Within r²SCAN+rVV10, B3-type Al0.75Sc0.25N with cation-site occupancies of 4.17% Ca and 4.17% Si (fully relaxed, single Al32Sc12Si2Ca2N48 SQS) is found to have a Si effective coordination number of 4.0, a mean bond length of silicon atoms of 1.790 Å, a N effective coordination number of 3.7 and a mean bond length of nitrogen atoms of 1.934 Å.